r²SCAN predicts that RbKAs2F12 (#2) has a theoretical Eg of 6.58 eV.
SevenNet-0 (machine-learned potential) predicts that PbLaScO4 (#107) (+1.5% uniaxial strain along [001]) has an average volume per atom of 15.3 Å³/atom.